Formula & Case & Method & Remark & Result \\
\hline
Ga-vacancy defect near the interface of a pseudomorphically strained Al0.25Ga0.75N epilayer on GaN(0001) & 4.2 Å into Al0.25Ga0.75N from interface 1, Ga-face (0001) GaN against Al0.25Ga0.75N, site bonded to 4 N & HSE06 & one site in one model; this method missed its lab check & one third of the trace of the 14N hyperfine tensor A, atom with the most spin, charge state 0 11.6 MHz \\
V_O–N complex near the o-Hf0.5Zr0.5O2(100)/a-Al2O3 interface & z = 0.7 Å into amorphous Al2O3, with z = 0 at interface 1 & HSE06 & one site in one model; this method missed its lab check & one third of the trace of the 14N hyperfine tensor A, atom with the most spin, charge state +3 28.1 MHz \\
interstitial O at the interfaces of SiO2 on both polar surfaces of Al0.25Ga0.75N & 2.4 Å into the Al0.25Ga0.75N from interface 2, the N face, (000-1), of Al0.25Ga0.75N against SiO2, bonded to 2 Al + 2 Ga at charge +2, bonded to 2 Al + 1 Ga at charge -2 & HSE06 & one site in one model; the defect moves or rebonds away from this site; its depth differs with its charge; this method missed its lab check & one third of the trace of the 14N hyperfine tensor A, atom with the most spin, charge state +1 26.8 MHz \\
a Ga vacancy near the interface of SiO2 on the polar faces of GaN & 5.9 Å into the GaN from interface 1, the Ga face, (0001), of GaN against SiO2, at a site bonded to 4 N & HSE06 & one site in one model; the defect moves or rebonds away from this site; this method missed its lab check & one third of the trace of the 14N hyperfine tensor A, atom with the most spin, charge state +4 33.6 MHz \\
O vacancy whose neighbors include 2 N in place of 2 O, near the interface of a-HfO2 on a-SiO2 & z = 1.2 Å into amorphous HfO2, with z = 0 at interface 1 & HSE06 & one site in one model; this method missed its lab check & one third of the trace of the 14N hyperfine tensor A, atom with the most spin, charge state +1 22.5 MHz \\
an O vacancy with added NH near the interface of amorphous SiO2 on amorphous InGaZnO4 & 2.2 Å into the amorphous InGaZnO4 from interface 1 & HSE06 & one site in one model; the passivant doesn't stay bonded at the defect; the defect moves or rebonds away from this site; this method missed its lab check & one third of the trace of the 14N hyperfine tensor A, atom with the most spin, charge state +3 35.5 MHz \\
near-interface N_O in an a-Al2O3/a-In3GaZn2O8 stack & 6.9 Å deep in the a-In3GaZn2O8 layer measured from interface 1, bonded to 1 Ga, 1 In and 2 Zn & HSE06 & one site in one model; this method missed its lab check & one third of the trace of the 14N hyperfine tensor A, atom with the most spin, charge state +2 34.1 MHz \\
near-interface N_O in an a-Al2O3/a-InGaZn4O7 stack & 6.4 Å deep in the a-InGaZn4O7 layer measured from interface 1, bonded to 1 Ga, 1 In and 2 Zn & HSE06 & one site in one model; this method missed its lab check & one third of the trace of the 14N hyperfine tensor A, atom with the most spin, charge state +4 51.7 MHz \\
a Ga vacancy near the interface of Al2SiO5 on GaN(0001) & 3.5 Å into the GaN from interface 1, the Ga face, (0001), of GaN against Al2SiO5, at a site bonded to 4 N & HSE06 & one site in one model; this method missed its lab check & one third of the trace of the 14N hyperfine tensor A, atom with the most spin, charge state 0 11.7 MHz \\